First-principles data

r²SCAN+D3(BJ) run on CuFrCl3 (space group C2/c, #15), neutral Cl vacancy (5-fold site), relative to the pure elements, supercell of 30 atoms finished: defect formation energy = 1.43 eV
DFT (r2SCAN) run on CuMoTi (space group P4/nmm, #129), neutral antisite Ti on the Cu sublattice, relative to the pure elements, supercell of 24 atoms finished: defect formation energy = 1.33 eV
DFT (LDA) run on Tl2Li3Br5 (space group C2/m, #12), neutral Br vacancy (site 3 of 3), relative to the pure elements, supercell of 30 atoms (remark: doubtful: it includes the strain energy of another functional's geometry) finished: defect formation energy = 3.63 eV
optB88-vdW run on Al4Zn4Mg5 (space group P-1, #2), neutral antisite Al on the Zn sublattice, relative to the pure elements, supercell of 26 atoms (remark: doubtful: it includes the strain energy of another functional's geometry) finished: defect formation energy = 0.35 eV
hybrid DFT (HSE06) run on ordered Y3Sc0.5Ga0.5N4 (space group P2/m, #10), neutral Y vacancy (site 3 of 4), relative to the pure elements, supercell of 32 atoms (remark: doubtful: it includes the strain energy of another functional's geometry) finished: defect formation energy = 10.23 eV
hybrid DFT (HSE06) run on GaTi3 (space group Pm-3n, #223), neutral Ti vacancy, 32-atom supercell, Ti-rich conditions (remark: doubtful: it includes the strain energy of another functional's geometry) finished: defect formation energy = 1.88 eV
DFT-PBEsol run on Sr3Si5 (space group P31m, #157), neutral Si vacancy (8-fold site), 48-atom supercell, Si-rich conditions finished: defect formation energy = 0.86 eV
MACE-MPA-0 (machine-learned potential) run on Mn8Si (space group I4/mmm, #139), neutral Mn vacancy (next to 11 Mn and 1 Si), 27-atom supercell, Mn-rich conditions finished: defect formation energy = 2.04 eV
hybrid DFT (HSE06) run on Y2Ge (space group P31m, #157), neutral Y vacancy (12-fold site), 27-atom supercell, Y-rich conditions (remark: doubtful: it includes the strain energy of another functional's geometry) finished: defect formation energy = 1.47 eV
DFT-PBEsol run on RhCdF6 (space group R-3, #148), neutral Rh vacancy, relative to the pure elements, supercell of 32 atoms finished: defect formation energy = 9.36 eV
hybrid DFT (HSE06) run on GaAuZr4N2 (space group P-6m2, #187), neutral antisite Ga on the Zr sublattice (site 1 of 2), relative to the pure elements, supercell of 32 atoms (remark: doubtful: it includes the strain energy of another functional's geometry) finished: defect formation energy = 3.33 eV
r²SCAN+SOC run on ZnCu2Au (space group P4/mmm, #123), neutral antisite Au on the Cu sublattice, relative to the pure elements, supercell of 32 atoms finished: defect formation energy = 0.08 eV
r²SCAN+SOC run on Sn2AlHf5 (space group C2/c, #15), neutral Sn vacancy, relative to the pure elements, supercell of 32 atoms (remark: doubtful: it includes the strain energy of another functional's geometry) finished: defect formation energy = 3.68 eV
PET-OMat-S (machine-learned potential) run on Al6GaAs7 (space group I-4m2, #119), neutral As vacancy (site 2 of 4), relative to the pure elements, supercell of 28 atoms finished: defect formation energy = 3.49 eV
SevenNet-0 (machine-learned potential) run on CuNi4Zr (space group F-43m, #216), neutral Cu vacancy, relative to the pure elements, supercell of 24 atoms finished: defect formation energy = 1.20 eV
DFT (LDA) run on In5Al2N2P5 (space group Imm2), neutral P-on-N antisite (next to 2 Al and 2 In), 28-atom cell, from the pure elements (remark: doubtful: it includes the strain energy of another functional's geometry) finished: defect formation energy = -0.01 eV
r²SCAN+SOC run on Nb5Ge2Sb (space group I4/mcm), neutral Sb-on-Nb antisite (11-fold site), 32-atom cell, from the pure elements (remark: doubtful: it includes the strain energy of another functional's geometry) finished: defect formation energy = 2.62 eV
r²SCAN+rVV10 run on Ni4Co2Hf3Si6 (space group C2/m, #12), neutral Si vacancy (site 1 of 3), relative to the pure elements, supercell of 45 atoms (remark: doubtful: it includes the strain energy of another functional's geometry) finished: defect formation energy = 3.24 eV
SCAN run on Ge7C (space group R3m, #160), neutral C vacancy, -1.6% biaxial (111) strain, 32-atom supercell, Ge-rich conditions (remark: doubtful: it includes the strain energy of another functional's geometry) finished: defect formation energy = 2.26 eV
SOGGA run on Zr4AuSnC2 (space group P-6m2), neutral Zr vacancy (site 2 of 2), 32-atom cell, from the pure elements (remark: doubtful: it includes the strain energy of another functional's geometry) finished: defect formation energy = 4.88 eV
DFT (LDA) run on AlGaBeTe4 (space group I-4, #82), neutral Te vacancy, relative to the pure elements, supercell of 35 atoms (remark: doubtful: it includes the strain energy of another functional's geometry) finished: defect formation energy = 2.61 eV
TM run on RaAg2SnSe4 (space group I222), neutral Se-on-Sn antisite, 32-atom cell, from the pure elements (remark: doubtful: it includes the strain energy of another functional's geometry) finished: defect formation energy = 2.67 eV
MACE-MPA-0 (machine-learned potential) run on AgLiCl2 (space group P-4m2, #115), neutral interstitial Ar, relative to the pure elements, supercell of 32 atoms (remark: doubtful) finished: defect formation energy = 1.22 eV
vdW-DF-cx run on AgYS2 (space group C2/m, #12), neutral Ag vacancy, relative to the pure elements, supercell of 32 atoms (remark: doubtful: it includes the strain energy of another functional's geometry) finished: defect formation energy = 1.00 eV